Computed values

[rev-vdW-DF2] dissociation of SiHBr* into SiBr* and H* on the Si-terminated TiSi(210) surface (lattice parameters b < c < a): Si-H distance in the transition state (breaking bond) = 2.10 Å, magnitude of the transition state's imaginary frequency (rigid slab) = 705 cm-1, net Bader charge on the adsorbate in the transition state = -0.70 e, zero-point correction to the forward barrier = -0.09 eV
[PBE0-D3(BJ)] gaseous NbCl4(NEt2): dipole moment = 5.43 D, HOMO energy = -7.92 eV, theoretical HOMO-LUMO gap = 4.46 eV, zero-point energy = 380.2 kJ/mol, standard entropy at 298 K = 515 J/(mol K), harmonic wavenumber of the strongest infrared band = 376 cm-1
[RPBE ΔSCF on r²SCAN+rVV10 geometries] Ru(0001) with one hcp-bound O atom per four top-layer Ru atoms (2×2 periodicity), Cl atom (bonded to Mo, and to 2 Ru of the surface) of intact adsorbed MoCl5, coverage = 0.99/nm2 (remark: not checked against measurements; at best metastable, as a reacted form is lower): core-level Cl 2p3/2 binding-energy shift (relative to Cl bonded to H in gaseous HCl, after adding the adsorbate-free surface's work function) = -3.60 eV
[ωB97M-V//PBE0-D3(BJ)] gas-phase reaction YCl3(SMe2) → YCl3 + Me2S (remark: not checked against measurements): bond dissociation enthalpy at 298 K = 120.7 kJ/mol, Gibbs energy of reaction at 298 K and 1 bar = 77 kJ/mol, Gibbs energy of reaction at 500 K and 1 bar = 44 kJ/mol, Gibbs energy of reaction at 700 K and 1 bar = 13 kJ/mol